* GeSnSTe in No. 38: rev-vdW-DF2 cell volume per atom 25.9 A^3/atom
* copper aluminate spinel: PBEsol+D3(BJ) calculated band-gap energy 0.00 eV
* In₂Sb₂S₃Te₂Se, 2D form: AM05 me* 0.54 m₀
* PdNi6Cu2Sn3 in P-3m1, at 6 GPa: GGA-PBEsol volume change -3.090 %